Sn4CuSr [P21/m] by r²SCAN => DOS at the Fermi level 0.43 per eV per atom